Computed values

Compound & System & Method & Remark & Number of electrons that the defect gives the top electrode's own atoms (Bader) & Depth of the moved N past the electrode's first metal plane [Å] \\
\hline
(0001)-oriented wurtzite AlN between short-circuited (110)-oriented IrAl electrodes & 8 cation planes thick, CsCl-type IrAl strained to fit the film, abrupt single-domain model, polarized from bottom to top, with one N moved from the film's outermost layer into the electrode at the bottom interface, one per 83 Å², neutral cell & r2SCAN+rVV10 & not checked against measurements; the electrode is strained by up to 5.8%; an electrode reconstructed; the defect may be spread over several sites & 0.23 & 0.97 \\